First-principles data

crystal	theory	remark	thermodynamic threshold (T = 0 K) [eV]
the gas-phase dissociative electron attachment e⁻ + YBr2 → YBr⁻ + Br	B2GP-PLYP-D3(BJ)//ωB97X-D3(BJ)	not checked against measurements	3.80
gas-phase dissociative electron attachment e⁻ + GaH(OMe) → GaH + OCH3⁻	B2GP-PLYP-D3(BJ)//ωB97X-D3(BJ)	not checked against measurements	0.92
process e⁻ + MgBr(NH<sub>2</sub>) → MgBr + NH<sub>2</sub>⁻ (dissociative attachment, gas phase)	B2GP-PLYP-D3(BJ)//ωB97X-D3(BJ)	not checked against measurements	2.81
gas-phase ion-pair formation e⁻ + BH3(OMe2) → BH2(OMe2)⁺ + H⁻ + e⁻	r²SCAN-D4//ωB97X-D3(BJ)	not checked against measurements	8.66
dissociative electron attachment to gas-phase TiCl(NH<sub>2</sub>)<sub>2</sub> yielding Cl⁻ and Ti(NH<sub>2</sub>)<sub>2</sub>	B2GP-PLYP-D3(BJ)//ωB97X-D3(BJ)	not checked against measurements	1.55
the gas-phase dissociative electron attachment e⁻ + CFCl2I → CFClI + Cl⁻	CCSD(T)//ωB97X-D3(BJ)	not checked against measurements	-0.39
ionizing electron–Ir(NO) collision yielding NO⁺ + Ir + 2e in the gas phase	PBE0-D3(BJ)//ωB97X-D3(BJ)	not checked against measurements; includes a large, rough spin-orbit shift	12.23
process e⁻ + NbO(NH<sub>2</sub>) → NbO + NH<sub>2</sub>⁻ (dissociative attachment, gas phase)	CCSD(T)//ωB97X-D3(BJ)	not checked against measurements; some of this molecule's thresholds have a large triples correction	2.91
Sn⁺ production in the gas phase through e⁻ + SnO → Sn⁺ + O + 2e⁻	CCSD(T)//ωB97X-D3(BJ)	not checked against measurements	12.61
gas-phase dissociative ionization e⁻ + VO(OiPr) → VO⁺ + OiPr + 2 e⁻	B2GP-PLYP-D3(BJ)//ωB97X-D3(BJ)	not checked against measurements	11.30
dissociative electron attachment to gas-phase BCl<sub>2</sub>I yielding Cl⁻ and BClI	PBE0-D3(BJ)//ωB97X-D3(BJ)	not checked against measurements	1.43
gas-phase ion-pair formation e⁻ + IrCp(OH2) → IrCp⁻ + H2O⁺ + e⁻	B2GP-PLYP-D3(BJ)//ωB97X-D3(BJ)	not checked against measurements; a ground state's spin is unsure	12.25